First-principles data

Formula & Symmetry & System & Theory & Remark & Result \\
\hline
VMoRu6 & Amm2 & - & PET-OMAD-S (machine-learned potential) & - & ΔE_mix vs. P63/mmc VRu3 and P63/mmc MoRu3 3.414 meV/atom \\
AcTlSe2(11-20) surface & R-3m & 4.5-Å-thick slab & HSE06 & - & calculated smallest valence-to-conduction band gap at the same k-point 2.857 eV \\
TiV2Ir & Ama2 & - & r2SCAN & - & near-Fermi-level density of states (DOS, window half-width ≈ 0.2 eV) 0.717 states/eV per atom \\
MnFeCo2 & P4/mmm & Ru substituting for Fe, 1 in 8 & PBEsol & - & substitutional energy 1.0 eV \\
NaGeSb & P63mc & Si substituting for Sb, 1 in 8 & PBEsol+D3(BJ) & doubtful: it includes the strain energy of another functional's geometry & substitutional energy 0.5 eV \\
ZnSnSiO5 & C2/c & - & LAK & doubtful & hole effective mass m_h* harmonically averaged over directions 1.437 mₑ \\
Si4C3Ge & Pm & neutral vacancy on the Si sublattice (VSi) (site 4 of 8), 32-atom supercell, elemental reference states & LDA & doubtful: it includes the strain energy of another functional's geometry & defect formation enthalpy ΔH_f 1.4 eV \\
CoNiCu3Al5(110) surface & P4mm & 8.2-Å-thick slab & r2SCAN+rVV10 & - & surface energy σ 1.7 J m-2 \\
Hf3Zr3GaBi2 & P-62m & - & PBEsol & - & E_form -0.5 eV atom⁻¹ \\
Ga4NP2As & Cm & C substituting for N, 1 in 4 & LDA & doubtful: it includes the strain energy of another functional's geometry & substitutional energy 2.4 eV \\
Fe5Ga(110) surface & C2/m & 10.4-Å-thick slab & r2SCAN & - & mean nearest-neighbour distance 2.417 Å; slab thickness between the outermost nuclei 9.230 Å; minimum interatomic distance 2.327 Å \\
BaCu4P2(110) surface & C2/m & 7.6-Å-thick slab & r2SCAN+SOC & - & surface energy σ 0.9 J m-2 \\